amorphous InGaZnO4, H atom (neighbours In at 1.81 Å (which has 4 O), In at 1.98 Å (3 O); nearest O at 2.94 and 3.11 Å) at an O vacancy holding one H (charge 0; as H on metal; the missing O was bonded to 2 In and 1 Zn; nearest metals In at 1.9 Å, In at 2.2 Å, Zn at 2.4 Å, Ga at 3.4 Å and Ga at 3.6 Å) by HSE06 on r2SCAN geometries (remark: not checked against measurements; a learned potential made the glass; it may ionize in a larger cell; this form is never the stable one in HSE06) → one-third of the trace of the ¹H hyperfine tensor 30.1 MHz, principal value of A(¹H) with the smallest magnitude 21.0 MHz, A_mid(¹H) (hyperfine principal value of intermediate magnitude) 21.8 MHz, ¹H A-tensor principal value (largest by absolute value) 47.4 MHz